Calculated properties

[Co(C$_{2}$O$_{4}$)$_{2}$(H$_{2}$O)$_{2}$]⁻ dissolved in water, octahedral, singlet, ligand bound by 4 carboxyl O; ligand, in any protonation state: oxalate | ωB97M-V/SMD//B3LYP-D4 with no outer waters | Co IAO atomic charge 1.45 e | mean intrinsic atomic orbital charge per oxalate ligand -1.41 e | mean q$_{IAO}$ per H₂O ligand 0.18 e | IAO partial charge of the most positively charged hydrogen atom 0.447 e